compound	system	method	remark	result
non-crystalline In-Zn oxide of metal composition In:Zn = 2:1	In atom (bonded to 6 O; 3.67 Å from the defect) at an O vacancy with one H 3.3 Å away (charge -1; as H on metal; the missing O was bonded to 3 In and 1 Zn; the metals nearest to the vacant site are In at 1.8 Å, In at 1.9 Å, In at 2.0 Å, In at 3.4 Å and In at 3.5 Å)	r2SCAN	such values missed their lab check, which had only other elements; a learned potential made the glass; metals trap two of the electrons, and in HSE06 such forms are almost never as stable as charge +1	quadrupole coupling C_Q of ¹¹⁵In -307 MHz; field-gradient asymmetry η 0.57
non-crystalline In–Ga–Zn oxide with [In]:[Ga]:[Zn] = 2:1:2	In atom (bonded to 5 O; 3.13 Å from the defect) at interstitial H (charge -1; as H on metal; nearest metals Ga at 1.6 Å, Ga at 1.9 Å, Zn at 3.1 Å, In at 3.1 Å and Ga at 3.4 Å)	HSE06 on r2SCAN geometries	such values missed their lab check, which had only other elements; a learned potential made the glass; usually not the lowest form at this charge; includes a lasting rearrangement of the glass	quadrupole coupling C_Q of ¹¹⁵In 175 MHz
amorphous In-Ga-Zn oxide (In:Ga:Zn = 5:1:3)	In atom (bonded to 5 O at 2.08 to 2.21 Å), defect-free, quenched sample 6	HSE06 on r2SCAN geometries	such values missed their lab check, which had only other elements; a learned potential made the glass	quadrupole coupling C_Q of ¹¹⁵In 305 MHz
non-crystalline In-Zn oxide of metal composition In:Zn = 5:1	In atom (bonded to 6 O at 2.07 to 2.42 Å), defect-free, quenched sample 3	HSE06 on r2SCAN geometries	such values missed their lab check, which had only other elements; a learned potential made the glass	quadrupole coupling C_Q of ¹¹⁵In 152 MHz
non-crystalline In-Ga oxide of metal composition In:Ga = 3:1	In atom (with a share of the trapped electrons; neighbours O at 2.09, 2.22, 2.27 and 2.29 Å; nearest metal In at 2.86 Å; 2.52 Å from the defect) at interstitial H (charge -1; as a hydroxyl; nearest metals In at 2.5 Å, In at 2.6 Å, In at 2.8 Å, In at 3.0 Å and In at 3.3 Å)	HSE06 on r2SCAN geometries	such values missed their lab check, which had only other elements; a learned potential made the glass; it may ionize in a larger cell; metals trap two of the electrons, and in HSE06 such forms are almost never as stable as charge +1	quadrupole coupling C_Q of ¹¹⁵In -285 MHz; field-gradient asymmetry η 0.55
non-crystalline In-Ga oxide of metal composition In:Ga = 1:5	In atom (with a share of the trapped electrons; neighbours O at 2.09, 2.11, 2.25 and 2.33 Å; nearest metal Ga at 2.63 Å; 2.56 Å from the defect) at interstitial H (charge -1; as a hydroxyl; nearest metals Ga at 2.4 Å, In at 2.6 Å, Ga at 2.6 Å, Ga at 2.9 Å and In at 3.2 Å)	r2SCAN	such values missed their lab check, which had only other elements; a learned potential made the glass; metals trap two of the electrons, and in HSE06 such forms are almost never as stable as charge +1; includes a lasting rearrangement of the glass	quadrupole coupling C_Q of ¹¹⁵In 441 MHz; field-gradient asymmetry η 0.17
non-crystalline In-Ga oxide of metal composition In:Ga = 2:1	In atom (bonded to 5 O at 2.12 to 2.21 Å), defect-free, quenched sample 6	HSE06 on r2SCAN geometries	such values missed their lab check, which had only other elements; a learned potential made the glass	quadrupole coupling C_Q of ¹¹⁵In 390 MHz
amorphous In-Ga-Zn oxide (In:Ga:Zn = 5:1:6)	In atom (bonded to 6 O; 3.77 Å from the defect) at an O vacancy (charge 0; the missing O was bonded to 1 In and 2 Zn; nearest metals In at 1.3 Å, Zn at 1.7 Å, Zn at 2.7 Å, Zn at 2.8 Å and Zn at 3.2 Å)	HSE06 on r2SCAN geometries	such values missed their lab check, which had only other elements; a learned potential made the glass; includes a lasting rearrangement of the glass	quadrupole coupling C_Q of ¹¹⁵In 129 MHz
non-crystalline In–Ga–Zn oxide with [In]:[Ga]:[Zn] = 2:3:1	In atom (bonded to 6 O at 2.13 to 2.27 Å), defect-free, quenched sample 5	r2SCAN	such values missed their lab check, which had only other elements; a learned potential made the glass	quadrupole coupling C_Q of ¹¹⁵In -91 MHz; field-gradient asymmetry η 0.35
non-crystalline In–Ga–Zn oxide with [In]:[Ga]:[Zn] = 10:1:1	In atom (bonded to 5 O; 3.36 Å from the defect) at interstitial H (charge +1; as a hydroxyl; nearest metals Zn at 2.5 Å, In at 2.7 Å, In at 2.8 Å, In at 2.8 Å and In at 3.4 Å)	r2SCAN	such values missed their lab check, which had only other elements; a learned potential made the glass	quadrupole coupling C_Q of ¹¹⁵In 241 MHz; field-gradient asymmetry η 0.65
glassy In2O3	In atom (bonded to 5 O and 1 H; to 5 O without the defect; 1.98 Å from the defect) at interstitial H (charge -1; as H on metal; nearest metals In at 1.9 Å, In at 2.0 Å, In at 2.8 Å, In at 3.3 Å and In at 3.6 Å)	r2SCAN	such values missed their lab check, which had only other elements; a learned potential made the glass; usually not the lowest form at this charge	quadrupole coupling C_Q of ¹¹⁵In -136 MHz; field-gradient asymmetry η 0.68
non-crystalline In–Ga–Zn oxide with [In]:[Ga]:[Zn] = 4:1:1	In atom (bonded to 5 O; 3.17 Å from the defect) at an O vacancy holding two H (charge 0; as two H on metals; the missing O was bonded to 4 In; nearest metals In at 2.1 Å, In at 2.2 Å, In at 2.3 Å, In at 2.4 Å and Ga at 3.2 Å)	HSE06 on r2SCAN geometries	such values missed their lab check, which had only other elements; a learned potential made the glass	quadrupole coupling C_Q of ¹¹⁵In 223 MHz